Calculations on La2MnPd3Sb4 (space group P-4m2) with r2SCAN meta-GGA yield a magnitude of the Mn quadrupole coupling constant of 8.97 MHz and a maximum manganese nuclear quadrupole resonance (NQR) frequency of 2.69 MHz.
With r2SCAN meta-GGA, we obtain for CaIrIn$_{2}$Al$_{2}$ (space group #51) a minimum iridium–aluminum bond distance d$_{min}$ of 2.39 Å, a minimum iridium–indium bond distance d$_{min}$ of 2.83 Å and a minimum calcium–iridium bond distance d$_{min}$ of 3.17 Å.
With r2SCAN meta-GGA, we obtain for ScHf$_{3}$Zr$_{4}$N$_{8}$ (space group #166) an imaginary part of the dielectric constant due to interband transitions at 0.5 eV of 32, an imaginary part of the dielectric constant due to interband transitions at 0.75 eV of 52, an imaginary part of the dielectric constant due to interband transitions at 1 eV of 14, an imaginary part of the dielectric constant due to interband transitions at 1.25 eV of 6.0, an imaginary part of the dielectric constant due to interband transitions at 1.5 eV of 3.2 and an imaginary part of the dielectric constant due to interband transitions at 2 eV of 1.3.
Calculations on SrLaCuGaO5 (space group Cc) with HSE06 hybrid DFT yield a theoretical minimum vertical gap between the valence and conduction bands of 3.74 eV.
With r²SCAN+U, we obtain for CaNi2TeO6 (space group R3) a hydrostatic pressure coefficient of the energy gap of 20.5 meV/GPa, a theoretical band gap volume deformation potential of -3.13 eV, a theoretical logarithmic volume derivative of the minimum direct bandgap of -2.92 eV, a volume dependence of the magnetic moment, ∂ln m/∂ln V of 0.08 and a hydrostatic bulk modulus of 153 GPa.
Calculations on Ca$_{2}$MnTaO$_{6}$ (space group #11) with r²SCAN+U yield an average QTAIM charge of Ca of 1.60 e, an average QTAIM charge of Mn of 1.84 e, an average QTAIM charge of Ta of 2.98 e and an average QTAIM charge of O of -1.34 e.
With r²SCAN+rVV10, we obtain for C$_{17}$H$_{14}$O$_{5}$S (space group #2) an electron effective mass m* of 3.90 m_0.
Calculations on Ba$_{2}$Eu(AsO$_{4}$)$_{2}$ (space group #166) with r²SCAN shifted to the HSE06 gap yield an ordinary refractive index at 589 nm of 1.79 and an index of refraction for c-polarized light (589 nm) of 1.81.
Calculations on Y$_{6}$RhS$_{4}$ (space group #63) with r2SCAN meta-GGA yield a plasma frequency of 2.38 eV, a √⟨v_F²⟩ of 3.43 ×10⁵ m/s, an electrical resistivity times electron MFP of 32.2 ×10⁻¹⁶ Ω m², a lowest plasma frequency ω$_{p}$ of 1.76 eV, an ω$_{p}$,max of 2.80 eV and a ρλ product along the best axis of 24.9 ×10⁻¹⁶ Ω m².
Calculations on Sr$_{4}$OF$_{6}$ (space group #137) with r²SCAN+SOC yield a spin-orbit-induced spin splitting in the valence band of 0.00 meV, a VB spin-splitting coefficient α of 0.00 eV Å, a spin splitting of the conduction band of 0.00 meV and a conduction-band spin-splitting coefficient α of 0.00 eV Å.
Calculations on IrIn3 (space group P42/mnm) with r2SCAN meta-GGA yield a C11 of 177 GPa, a C12 of 68.5 GPa, a C13 of 65.8 GPa, a C33 of 125 GPa, a C44 of 57.6 GPa and a C66 of 61.3 GPa.
With r2SCAN meta-GGA, we obtain for Ce$_{2}$Ir$_{3}$Si$_{5}$ (space group #72) a plasma frequency of 1.36 eV, a √⟨v_F²⟩ of 1.44 ×10⁵ m/s, an electrical resistivity times electron MFP of 46.7 ×10⁻¹⁶ Ω m², a lowest plasma frequency ω$_{p}$ of 0.88 eV, an ω$_{p}$,max of 1.94 eV and a ρλ product along the best axis of 28.0 ×10⁻¹⁶ Ω m².